At the DFT (PBEsol) level, Heusler FeCo₂Ga shows a magnetic moment per atom of 1.25 μ_B/atom. In the lab, FeCo2Ga (Fm-3m) shows a saturation moment per atom of 1.29 μB (at 4.2 or 5 K). According to SOGGA11, BaCaCuIn (R3m) (remark: doubtful: it relaxed to a cell whose proportions differ from the given one's by over 8%) has a volume of 42.0 Å^3/atom. At the TM level, Ag3CoAl4 (P4/mmm) shows a magnetic moment per atom of 0.09 μ_B/atom. At the HSEsol level, Hf₃NbAl₂ (C2/m) shows a volume of 18.7 Å^3/atom. At the HSE06 hybrid DFT level, tolovkite (IrSbS) (P2₁3) shows a calculated bandgap energy of 2.31 eV. At the DFT (PBEsol) level, CaZn₂AlSi (Imm2) shows a formation energy of -0.35 eV atom⁻¹. At the HSE06 hybrid DFT level, Pb₃Zn₂Se₅ (R3m) (+1% (0001) biaxial strain) shows a calculated E_g^dir of 1.277 eV. According to SCAN+rVV10, La₃Y₃InGa₂Ge₃ (C2) has a calculated bandgap energy of 0.00 eV.